rock salt MgO, Ga–vacancy complex (Ga$_{Mg}$–Va$_{Mg}$), charge +1, spin 1, about C2v symmetry, nucleus: Mg with 6 O at 2.01 to 2.23 Å, 2.23 Å from the atom with the most spin, mean of 2 alike by DD-PBE0 on HSE06 geometries => ²⁵Mg NQCC 7.10 MHz, local spin population from Voronoi analysis 0.010 electrons